First-principles data

Within ωB97X-D3(BJ), gaseous V(NMe2)4⁻ (triplet, anion of: tetrakis(dimethylamido)vanadium) is found to have a V-N distance (center to ligand) of 1.966 Å, a smallest N-V-N angle of 105 degrees and a largest N-V-N angle of 119 degrees.

gaseous V(NMe2)3 (name: tris(dimethylamido)vanadium) was studied in ωB97X-D3(BJ), where its V-N distance (center to ligand) equals 1.867 Å, its smallest N-V-N angle equals 115 degrees and its largest N-V-N angle equals 118 degrees.

gaseous V(NtBu)I3 was studied in PBE0-D3(BJ), where its V-N distance (centre to ligand) equals 1.582 Å, its V-I distance (centre to ligand) equals 2.510 Å, its intrinsic atomic orbital charge on the central V equals 0.86 e and its Bader charge on the central V equals 1.64 e.

Within ωB97X-D3(BJ), gaseous V(NH2)⁻ (quartet, anion of: amidovanadium) is found to have a V-N distance of 1.931 Å.